1. P4/mbm Mo3B2(100) on Pbcn Rh2S3(100): r2SCAN+rVV10 shortest distance across 1.97 Å, interface dipole -0.45 eV
2. P3112 V6C5(0001) on Pnma SrCO3(100): r2SCAN+rVV10 with HSE06 band edges (remark: this method failed a lab check: a barrier's change between two metals on one substrate) electron barrier 2.47 eV, hole barrier 3.93 eV
3. K(110) on SrO(001) (rock salt structure): r2SCAN+rVV10 spacing 3.38 Å
4. Na₀.₅Ag₀.₅TaO₃/LaGaO₃ heterojunction grown on LaGaO₃(001): a dielectric-dependent hybrid + spin-orbit coupling (remark: this method failed a lab check: barrier for electrons) electron barrier from the first layer into the second 1.755 eV
5. I-42d ZnSnAs2(110) on P-4m2 AlGaAs2(100) [zincblende (110)]: r2SCAN+rVV10 (remark: not checked against measurements) valence offset (film less substrate) 0.36 eV, conduction offset (film less substrate) -0.74 eV
6. P213 CoSi(100) on P42/mnm RuO2(110): r2SCAN+rVV10 work of separation 2.56 J/m², shortest distance across 1.72 Å, contact potential -0.88 eV
7. Zr in contact with ZnS (001): r2SCAN interface energy -1.46 J/m²
8. YSi in contact with Si (111), with interfacial Sc: r2SCAN with HSE06 band edges (remark: this method failed its lab check) electron barrier 0.45 eV, hole barrier 0.67 eV
9. Rh (111)/molybdenum disilicide-structured MoSi₂ (001): r2SCAN+rVV10 spacing 1.85 Å
10. cubic ZnS (110)/marcasite-type OsSb₂ (110) interface: r2SCAN+rVV10 work of separation 0.58 J/m², shortest distance across 2.62 Å, interface dipole 0.44 eV
11. tetragonal InGaAs₂ (001) [zincblende (100)]/cubic CuI (100) stack, lattice match 2: r2SCAN+rVV10 with dielectric-dependent hybrid r2SCAN band edges (remark: not checked against measurements) valence offset (film less substrate) 0.00 eV, conduction offset (film less substrate) -2.35 eV
12. HfO₂ with a largely disordered Re₃Y overlayer, with 2 O/nm² at the interface: r2SCAN with HSE06 band edges (remark: a learned potential made the glass; doubtful) hole barrier 4.377 eV
13. HfAl₃ in contact with Ge (100): r2SCAN interface energy 1.04 J/m²
14. largely disordered MoSr on amorphous Al2O3 with 4.5 O/nm² between them: r2SCAN with HSE06 band edges (remark: a learned potential made the glass; doubtful) hole barrier 5.364 eV
15. hexagonal CaIn₂P₂ (10-12)/monoclinic Y₂S₃ (10-1) stack: r2SCAN+rVV10 with HSE06 band edges valence offset (film less substrate) 1.58 eV, conduction offset (film less substrate) 0.38 eV
16. orthorhombic TlI (001)/monoclinic V₂O₅ (001) stack: r2SCAN+rVV10 with HSE06 band edges valence offset (film less substrate) 2.71 eV
17. pyrite-type CuS₂ (100)/orthorhombic Sr₂Sn (001) interface: r2SCAN+rVV10 (remark: this method failed a lab check: work of separation) work of separation 1.71 J/m²
18. β-(Al₀.₇₅In₀.₂₅)₂O₃/β-Ga₂O₃ heterojunction grown on β-Ga₂O₃(001): a dielectric-dependent hybrid + spin-orbit coupling (remark: this method failed a lab check: barrier for holes) hole barrier from the first layer into the second -0.254 eV
19. Si₀.₈Nb₀.₂O₂.₁/SiGe₃ interface: r2SCAN with hybrid band edges (remark: a learned potential made the glass; this method failed its lab check) electron barrier 2.147 eV, hole barrier 4.56 eV
20. P63/mmc Zr2InN(0001) on Pnna BiTaO4(010): r2SCAN+rVV10 with HSE06 band edges (remark: this method failed a lab check: a barrier's change between two metals on one substrate) electron barrier 1.07 eV, hole barrier 3.14 eV
21. ZrO₂ with a crystalline OsPt overlayer, with 7 O/nm² at the interface: r2SCAN (remark: a learned potential made the glass) work function of the parted electrode 6.505 eV
22. AlGaN (Al fraction 0.1875)/InAlN (In fraction 0.125) heterojunction grown on AlN(0001): HSE06 + spin-orbit coupling (remark: this method failed a lab check: barrier for holes) hole barrier from the first layer into the second 0.404 eV
23. foordite SnNb₂O₆ (100)/cubic Rb₂O (111) stack: r2SCAN+rVV10 with HSE06 band edges valence offset (film less substrate) -0.45 eV, conduction offset (film less substrate) -0.72 eV
24. P4132 Ta3Al2C(110) on Fm-3m Mg2Sn(110): r2SCAN+rVV10 shortest distance across 2.73 Å, interface dipole -0.01 eV